1. TlGaO2 [C2/m], Si substituting for Ga, 1 in 6: HSE calculated widest gap near the Fermi level 1.790 eV, calculated gap between filled and empty levels 0.000 eV
2. KHTe [P1], substitutional selenium on the tellurium site (3-fold site), dopant: Se, 25%: r²SCAN calculated widest gap near the Fermi level 0.540 eV, calculated gap between filled and empty levels 0.540 eV